Computed values

Calculations on MoSi$_{2}$ (C11b), (112)[1$\bar{1}$0] symmetric tilt GB, Ta on Mo site (one segregated atom for every 0.82 nm² of boundary) with r2SCAN (remark: not checked against measurements) yield a free-surface segregation energy ΔE$_{seg}$^FS in MoSi$_{2}$, relative to the solute on a substitutional bulk site, for the most stable site on either fracture surface (negative = segregation favored) of -0.19 eV.